Computed values

clean m-HfO2(-111), N atom (bonded to 2 C, and to Hf of the surface) of intact adsorbed pyridine, coverage 0.76 per nm² by HSE06 ΔSCF on r2SCAN+rVV10 geometries (remark: its lab check passed, but had no case like this) → N 1s BE (vs. E_vac of the adsorbate-free surface, one-point calibration to experiment) 405.41 eV
OH/H-terminated Si(100)-(2×1) (one of each per dimer, all OH on the same side of the dimer row), N atom (in C6H19N3Sn; bonded to H, 2 C and Sn; donating an H bond to O) of reacted Sn(NMe2)4 (split into C6H19N3Sn (with H from the slab, on Si) and C2H6N (on Si)), coverage 0.85 per nm² by r2SCAN ΔSCF on r2SCAN+rVV10 geometries (remark: its lab check passed, but had no case like this; other products may be lower) → N 1s BE (vs. E_vac of the adsorbate-free surface, one-point calibration to experiment) 404.32 eV
AlN(10-10) with coadsorbed NH2 and H, one on each first-layer Al and N atom, respectively, surface N atom (bonded to 4 Al; 2.7 Å below the surface's top heavy atom; one of 6 alike) by r2SCAN ΔSCF on r2SCAN+rVV10 geometries (remark: its lab check passed, but had no case like this) → N 1s binding energy (referenced to the vacuum level, calibrated to one measured line) 400.91 eV, N 1s BE shift from the substrate signal 0.04 eV, N 1s CLS in the initial-state approximation, relative to the substrate peak -0.11 eV, final-state (screening) contribution to the N 1s binding energy shift from the substrate line 0.15 eV
α-cristobalite SiO2(101) with 4.9 single silanols per nm², N atom (in C6H19N3OTa; bonded to 2 C and Ta; N-C 1.46 Å, N-Ta 1.98 Å; one of 2 alike) of the adsorbed product of the step O-Ta(NMe2)4* + H2O → O-Ta(NMe2)3(OH)* + HNMe2 (earlier: Ta(NMe2)5 binds at O-H and loses NMe2 as HNMe2), coverage 0.61 per nm² by PBEsol ΔSCF on r2SCAN+rVV10 geometries (remark: its lab check passed, but had no case like this; the product may have lower forms) → N 1s BE (vs. E_vac of the adsorbate-free surface, one-point calibration to experiment) 404.17 eV